First-principles data

W2Ga5, (100) film, about 14 Å thick; r2SCAN+rVV10; density of states within about 0.2 eV of the Fermi level: 0.488 states/eV per atom
ordered Mg1.5Zn0.5Si0.5Ge0.5O4 [No. 156], neutral missing O atom (v_O) (site 3 of 4), supercell size: 28 atoms, reference: pure elements; LDA (remark: doubtful: it includes the strain energy of another functional's geometry); formation energy: 6.64 eV